DFT results

We ran ωB97M-V//ωB97X-D3(BJ) on the gas-phase dissociation RhCp(CO)(CNMe)⁻ → RhCp(CNMe)⁻ + CO (CNMe: methyl isocyanide) (remark: not checked against measurements) and found that its ΔE_diss(0 K) is 1.21 eV. We ran r²SCAN on PBEsol geometries on randomly placed S atoms on Al sites in ruthenium aluminide (Pm-3m) (6.1 defects per 100 lattice sites, i.e. 12% of the Al sublattice) and found that its approximate percentage of the projected density of states at EF on Ru atoms is 99 %, its approximate percentage of the projected density of states at EF on Al atoms is 0.0 % and its approximate percentage of the projected density of states at EF on S atoms is 1 %. When isolated Sc atom on a suspended pristine 1H-MoSe2 monolayer is calculated with HSE06+rVV10 on r²SCAN+rVV10 geometries (remark: the same calculation in r2SCAN+rVV10 missed its lab check), the energy at the penetration transition state, referenced to the free atom is -0.83 eV. We ran r²SCAN+rVV10 on tricarbonyl(2,3-dimethylbutadiene)ruthenium adsorbed on a full inhibitor layer of acetylacetone (enol) (bound by Hacac → C5H7O2* + ½ H2; 2.5 per nm²) on clean (0001) surface of ruthenium (1.57 nm² surface unit cell) (remark: it binds more strongly between the inhibitors) and found that its min. d(H···H) between adsorbate and inhibitor is 2.10 Å, its height of the precursor's Ru relative to the undisturbed layer's topmost non-H atom is 0.5 Å and its net molecular charge in the adsorbed state (Bader partitioning) is -0.01 e.